| Compound | Symmetry | System | Theory | Remark | Result |
|---|---|---|---|---|---|
| Ge1 N4 Si2 | P21/m, No. 11 | O_N center (site 3 of 4), 1 in 16 | DFT-PBEsol | - | substitutional energy 0.02 eV |
| Mo1 Se1 Te1 | P3m1, No. 156 | two-dimensional (2D) nanosheet, 2 layers | hybrid DFT (HSE06) | - | calculated bandgap 1.17 eV |
| Cr1 Mn1 Te2 | P-3m1, No. 164 | (11-20) facet, 8.4 Å film | DFT-PBE | - | magnetization M 1.95 μB per atom |
| O4 Ti1 Zr1 | I-4m2, No. 119 | - | DFT-PBE | - | mean atomic volume 13.1 Å³/atom |
| SrCaN | P2/m | - | DFT (r2SCAN) | - | cell parameter a 6.431 angstrom; lattice constant b 3.720 angstrom; unit cell dimension c 6.954 angstrom; calculated density 2.909 g/cm³; average nearest-neighbor distance 2.478 angstrom; ∠(a, c) of the conventional cell 103.4 ° |
| B2 Mg1 O6 Sr2 | C2/m, No. 12 | (100) facet, 3.9 Å film | RPBE | doubtful: it includes the strain energy of another functional's geometry | surface energy per unit area 0.97 J m-2 |
| Al2 Ni1 | P-3m1, No. 164 | neutral H_i center, 27-atom cell | DFT (r2SCAN) | - | largest displacement of a host atom 0.061 angstrom |
| Bi2O2Se | I4/mmm | (101) surface, 11.1 Å film | DFT-PBEsol | - | average nearest-neighbor distance 2.354 angstrom; geometric slab thickness excluding atomic radii 9.614 angstrom; shortest interatomic distance d_min 2.158 angstrom |